crystal; symmetry; method; remark; theoretical band gap [eV]; expt.
RbTlCdBr4 (rubidium thallium cadmium bromide); P21/m, monoclinic; HSE06; -; 4.45; -
La2SnO2; I4/mmm; HSE06; -; 0.00; -
VB (vanadium boride); I41/amd, tetragonal; r2SCAN; -; 0.00; VB (Cmcm): band gap 0 eV (metallic, no gap)
RbNiUSe3 (rubidium nickel uranium selenide); Cmcm, orthorhombic; HSE06; -; 1.62; -
Ca2Pt2GaGe3 (calcium platinum gallium germanide); Cm, monoclinic; r2SCAN; -; 0.00; -
Hf2PdSi2 (hafnium palladium silicide); C2/m, monoclinic; HSE06; -; 0.00; -
Ta2NbSe2S4; Cm; HSE06; -; 0.40; -
Rb2KYbF6; P21/c; HSE06; -; 6.81; -
Gd6Ni2Sn; Immm; r2SCAN; -; 0.00; -
SrRuSi (strontium ruthenium silicide); P4/nmm, tetragonal; HSE06; -; 0.00; -
Sc-Mg-Pd-Ga compound ScMgPd4Ga2; P4/mmm, tetragonal; r2SCAN; -; 0.00; -
FrCuO (francium copper oxide); Cmcm, orthorhombic; HSE06; -; 1.92; -
Cs2Ca2NpO6 (cesium calcium neptunium oxide); C2/m, monoclinic; HSE06; -; 4.25; -
K4BaBr6 (potassium barium bromide); Cmcm, orthorhombic; HSE06; -; 5.51; -
C20H8F12N2O8Ru2; P-1; HSE06; -; 1.72; -
Cs3CeHo2Te6 (cesium cerium holmium telluride); C2/m, monoclinic; HSE06; 4f levels left out; 2.01; -
Rb2AgEuCl6 (rubidium silver europium chloride); Fm-3m, cubic; HSE06; -; 1.11; -
Ti4Ni2C (titanium nickel carbide); Fd-3m, cubic; r2SCAN; -; 0.00; -
LiCa2InCl6; R3; HSE06; -; 4.28; -
NaSc2PaS6 (sodium scandium protactinium sulfide); R3, rhombohedral; HSE06; -; 2.97; -
Rb2Ag(CO3)2; C2/m; HSE06; -; 1.82; -
ZnFe2O4 (zinc iron oxide); P3m1, trigonal; HSE06; -; 2.67; ZnFe2O4 (Fd-3m): optical gap 1.91 eV
Tl2PbI2Br2; I4/mmm; HSE06; -; 2.54; -
CdO (cadmium oxide); R3m, rhombohedral; r2SCAN; -; 0.12; CdO (phase not stated): band gap 0.84 eV (low-temperature data where available)
Ta2CTe2; R-3m, rhombohedral; r2SCAN+rVV10; -; 0.00; -
K3Zn2HF6; I4/mmm, tetragonal; r2SCAN; -; 3.84; -
Li2SrOs2O7 (lithium strontium osmium oxide); I4/mmm, tetragonal; HSE06; -; 2.03; -
KMoO3(IO3); P21/c, monoclinic; HSE06; -; 4.35; -
TlBSe3; Cc, monoclinic; HSE06; -; 1.66; -
Cu6TeSe2; C2/c; HSE06; -; 0.56; -
NiAu3Bi8; R-3; r2SCAN+rVV10; -; 0.00; -
Ba-Au-Al compound Ba2AuAl7; P4mm, tetragonal; r2SCAN; -; 0.00; -